With r2SCAN+rVV10, we obtain for LiCa<sub>2</sub>IBr<sub>2</sub>ClF in P-1 a formation energy of -2.47 eV per atom.

With DFT (r2SCAN), we obtain for the (120) surface of Hf<sub>8</sub>N in Pnnm a surface energy of 2.23 J/m².